First-principles data

crystal, space group, theory, result
CuNiMgY, "F4̄3m, #216", r²SCAN, Drude plasma frequency 5.81 eV; square root of the mean-square Fermi velocity 5.97 ×10⁵ m/s; ρ0λ product 9.05 ×10⁻¹⁶ Ω m²
CaZrZn17, R3m, r²SCAN, "Drude plasma frequency 3.76 eV; square root of the mean-square Fermi velocity 6.09 ×10⁵ m/s; ρ0λ product 22.3 ×10⁻¹⁶ Ω m²; ωp,min 3.75 eV; maximum Drude plasma frequency 3.80 eV; product of bulk resistivity and mean free path (ρ0λ) along the optimal axis 22.1 ×10⁻¹⁶ Ω m²"
SnCuRu₂Sc₄, "R3̄m, #166", r²SCAN, "Drude plasma frequency 3.63 eV; square root of the mean-square Fermi velocity 3.96 ×10⁵ m/s; ρ0λ product 16.4 ×10⁻¹⁶ Ω m²; ωp,min 3.62 eV; maximum Drude plasma frequency 3.64 eV; product of bulk resistivity and mean free path (ρ0λ) along the optimal axis 16.3 ×10⁻¹⁶ Ω m²"
Ba3AuGa, C2/m, r²SCAN, "Drude plasma frequency 1.76 eV; square root of the mean-square Fermi velocity 2.36 ×10⁵ m/s; ρ0λ product 41.0 ×10⁻¹⁶ Ω m²; ωp,min 1.33 eV; maximum Drude plasma frequency 2.06 eV; product of bulk resistivity and mean free path (ρ0λ) along the optimal axis 29.7 ×10⁻¹⁶ Ω m²"
ZnRhCoNb, "F4̄3m, #216", r²SCAN, Drude plasma frequency 2.43 eV; square root of the mean-square Fermi velocity 2.77 ×10⁵ m/s; ρ0λ product 24.8 ×10⁻¹⁶ Ω m²
RuCuO₄, "P2₁/c, #14", r2SCAN+U, "Drude plasma frequency 1.72 eV; square root of the mean-square Fermi velocity 2.24 ×10⁵ m/s; ρ0λ product 44.0 ×10⁻¹⁶ Ω m²; ωp,min 0.68 eV; maximum Drude plasma frequency 2.27 eV; product of bulk resistivity and mean free path (ρ0λ) along the optimal axis 30.8 ×10⁻¹⁶ Ω m²"
SnPdNiHf, "F4̄3m, #216", r²SCAN, Drude plasma frequency 4.19 eV; square root of the mean-square Fermi velocity 5.20 ×10⁵ m/s; ρ0λ product 14.8 ×10⁻¹⁶ Ω m²
Cr₂YSi₂C, "P4/mmm, #123", r²SCAN, "Drude plasma frequency 2.56 eV; square root of the mean-square Fermi velocity 2.77 ×10⁵ m/s; ρ0λ product 22.5 ×10⁻¹⁶ Ω m²; ωp,min 2.28 eV; maximum Drude plasma frequency 2.69 eV; product of bulk resistivity and mean free path (ρ0λ) along the optimal axis 19.3 ×10⁻¹⁶ Ω m²"
Bi₂PtBa, "Cmmm, #65", r2SCAN+rVV10, "Drude plasma frequency 2.73 eV; square root of the mean-square Fermi velocity 7.84 ×10⁵ m/s; ρ0λ product 54.4 ×10⁻¹⁶ Ω m²; ωp,min 2.34 eV; maximum Drude plasma frequency 3.31 eV; product of bulk resistivity and mean free path (ρ0λ) along the optimal axis 37.8 ×10⁻¹⁶ Ω m²"
Al₈NiLi₂, "P4/mmm, #123", r²SCAN, "Drude plasma frequency 5.99 eV; square root of the mean-square Fermi velocity 8.72 ×10⁵ m/s; ρ0λ product 12.8 ×10⁻¹⁶ Ω m²; ωp,min 5.19 eV; maximum Drude plasma frequency 6.35 eV; product of bulk resistivity and mean free path (ρ0λ) along the optimal axis 11.7 ×10⁻¹⁶ Ω m²"
Mg3NiSi3, C2/m, r²SCAN, "Drude plasma frequency 4.38 eV; square root of the mean-square Fermi velocity 6.48 ×10⁵ m/s; ρ0λ product 17.5 ×10⁻¹⁶ Ω m²; ωp,min 3.44 eV; maximum Drude plasma frequency 5.47 eV; product of bulk resistivity and mean free path (ρ0λ) along the optimal axis 12.0 ×10⁻¹⁶ Ω m²"
BiSn, "I4̄m2, #119", r2SCAN+rVV10, "Drude plasma frequency 8.67 eV; square root of the mean-square Fermi velocity 12.9 ×10⁵ m/s; ρ0λ product 8.80 ×10⁻¹⁶ Ω m²; ωp,min 8.42 eV; maximum Drude plasma frequency 8.79 eV; product of bulk resistivity and mean free path (ρ0λ) along the optimal axis 8.54 ×10⁻¹⁶ Ω m²"
Ga₄In₃Ba₂Ge, "P4̄m2, #115", r²SCAN, "Drude plasma frequency 4.88 eV; square root of the mean-square Fermi velocity 9.38 ×10⁵ m/s; ρ0λ product 20.4 ×10⁻¹⁶ Ω m²; ωp,min 2.00 eV; maximum Drude plasma frequency 5.81 eV; product of bulk resistivity and mean free path (ρ0λ) along the optimal axis 14.7 ×10⁻¹⁶ Ω m²"
Mg₂Sr, "Fd3̄m, #227", r²SCAN, Drude plasma frequency 4.43 eV; square root of the mean-square Fermi velocity 5.34 ×10⁵ m/s; ρ0λ product 15.3 ×10⁻¹⁶ Ω m²
Cr₂Sc₂C₃, "C2/m, #12", r²SCAN, "Drude plasma frequency 2.11 eV; square root of the mean-square Fermi velocity 2.71 ×10⁵ m/s; ρ0λ product 31.0 ×10⁻¹⁶ Ω m²; ωp,min 1.29 eV; maximum Drude plasma frequency 2.84 eV; product of bulk resistivity and mean free path (ρ0λ) along the optimal axis 17.3 ×10⁻¹⁶ Ω m²"
Sn₂Zn₄La₃, "C2/m, #12", r²SCAN, "Drude plasma frequency 2.05 eV; square root of the mean-square Fermi velocity 3.13 ×10⁵ m/s; ρ0λ product 38.7 ×10⁻¹⁶ Ω m²; ωp,min 1.50 eV; maximum Drude plasma frequency 2.45 eV; product of bulk resistivity and mean free path (ρ0λ) along the optimal axis 27.9 ×10⁻¹⁶ Ω m²"